Compound & Symmetry & Functional & Result \\
\hline
trigonal K$_{3}$NaBe$_{2}$H$_{8}$ & P$\bar{3}$m1, trigonal & r2SCAN & ab-plane hole mass 3.4 m_0; hole effective mass along the c axis 1.0 m_0 \\
Fe7Ti5O18 & P1 & r2SCAN+U & m$_{h}$* (19° from a) 7.5 m_0; m$_{h}$* at 8° from [111] 14 m_0; m$_{h}$* at 16° from [01$\bar{1}$] 33 m_0 \\
W2MoTe6 & P-6m2 & r2SCAN+rVV10 & ab-plane hole mass 0.54 m_0; hole effective mass along the c axis 2.5 m_0 \\
monoclinic ordered PbBr$_{1.5}$Cl$_{0.5}$ & C2/m, monoclinic & r2SCAN+rVV10 & hole effective mass at 12° from the c axis 2.6 m_0; effective hole mass parallel to b 3.0 m_0; hole effective mass m$_{h}$* at 12° from the (100) normal 7.2 m_0 \\
trigonal CmSiBO$_{5}$ & P3$_{1}$, trigonal & r2SCAN & ab-plane hole mass 11 m_0; hole effective mass along the c axis 6.7 m_0 \\
monoclinic RbMoCl$_{6}$ & Cm, monoclinic & r2SCAN+U+rVV10 & hole effective mass m$_{h}$* at 3° from the (100) normal 9.8 m_0; effective hole mass parallel to b 12 m_0 \\
monoclinic Ca$_{4}$SiN$_{4}$ & P2$_{1}$/c, monoclinic & r2SCAN & hole effective mass at 13° from the c axis 3.2 m_0; hole effective mass m$_{h}$* at 13° from the (100) normal 8.2 m_0; effective hole mass parallel to b 8.9 m_0 \\
orthorhombic BaAmO$_{3}$ & Imma, orthorhombic & r2SCAN & hole effective mass along the c axis 2.2 m_0; effective mass of holes in the a direction 3.3 m_0; effective hole mass parallel to b 33 m_0 \\
tetragonal Ca$_{2}$MgGe$_{2}$O$_{7}$ & P$\bar{4}$2$_{1}$m, tetragonal & r2SCAN & ab-plane hole mass 14 m_0; hole effective mass along the c axis 5.0 m_0 \\
BaSb2Xe5F22 & Fmmm & r2SCAN & effective mass of holes in the a direction 3.1 m_0; effective hole mass parallel to b 3.1 m_0 \\
C5H10ErNO8 & P21 & r2SCAN+rVV10 & effective hole mass parallel to b 5.8 m_0; m$_{h}$* at 19° from [10$\bar{1}$] 28 m_0; m$_{h}$* along [101] 35 m_0 \\
SrZrO3 & R-3 & r2SCAN & ab-plane hole mass 3.9 m_0; hole effective mass along the c axis 4.1 m_0 \\
orthorhombic LiTaO$_{3}$ & Cmcm, orthorhombic & r2SCAN & hole effective mass along the c axis 1.8 m_0; effective hole mass parallel to b 1.8 m_0; effective mass of holes in the a direction 6.4 m_0 \\
trigonal RbTbCdBr$_{6}$ & P$\bar{3}$1c, trigonal & r2SCAN+rVV10 & ab-plane hole mass 5.0 m_0; hole effective mass along the c axis 24 m_0 \\
trigonal Na$_{14}$Mg$_{2}$S$_{9}$ & P$\bar{3}$, trigonal & r2SCAN & ab-plane hole mass 4.5 m_0; hole effective mass along the c axis 15 m_0 \\
MoUSr2O6 & P2_1/c & r2SCAN+U & hole effective mass at 16 degrees from the direction perpendicular to the ab plane 1.9 m_0; effective hole mass parallel to b 2.1 m_0; m$_{h}$* (16° from a) 2.3 m_0 \\